DFT results

According to r2SCAN+rVV10, Ru(acac)3 adsorbed on amorphous HfO2 with 6.7 OH per nm² (coverage 0.42 × 10¹⁴ cm⁻², molecular state) (remark: partly dissociated, with a bond stretched by over 18%; one small patch, and a learned potential made the glass) has a closest bonding distance of adsorbate O to surface Hf of 2.40 Å, a closest bonding distance of adsorbate Ru to surface O of 2.09 Å, a shortest donor-H-to-acceptor distance in O-H···O hydrogen bonds from the surface of 1.64 Å, a largest Δd(Ru-O) on adsorption of 2.101 Å, a largest Δd(C-O) on adsorption of 0.063 Å and a largest Δr(C–C) upon adsorption of 0.046 Å.